DFT results

Y3Co8Cu [No. 160] by r²SCAN → magnetisation 0.67 T, spin polarisation at Fermi level -63 %
Ba6Sn2NF [Fm-3m] by r²SCAN+rVV10 → states at the Fermi level 0.020 per eV per atom
Sr2MgAs2 [No. 36] by r²SCAN+rVV10 shifted to the HSE06 gap → refractive index at 589 nm (along a) 3.23, refractive index at 589 nm (along b) 3.25, refractive index at 589 nm (along c) 3.37
Y3PdCu2 [P4/mmm] by r²SCAN → nearest neighbours (Y–Cu) 3.00 Å, nearest neighbours (Y–Pd) 3.02 Å
PmPuN2I [No. 11] by r²SCAN → nearest neighbours (Pu–N) 2.13 Å, nearest neighbours (Pm–N) 2.34 Å, nearest neighbours (Pm–I) 3.40 Å
NiAl14 [P42/mnm] by r²SCAN → plasma frequency 6.14 eV, rms Fermi velocity 7.77 ×10⁵ m/s, resistivity times mean free path 10.7 ×10⁻¹⁶ Ω m², lowest plasma frequency 6.03 eV, highest plasma frequency 6.37 eV, resistivity times mean free path along best axis 10.0 ×10⁻¹⁶ Ω m²
CsTl3Te2 [Immm] by r²SCAN+rVV10 → mean Bader basin volume (Cs) 38.9 Å³, mean Bader basin volume (Tl) 34.7 Å³, mean Bader basin volume (Te) 46.2 Å³
Na2CaLaF8 [No. 47] by r²SCAN → mean Bader charge (Na) 0.91 e, mean Bader charge (Ca) 1.70 e, mean Bader charge (La) 2.36 e, mean Bader charge (F) -0.74 e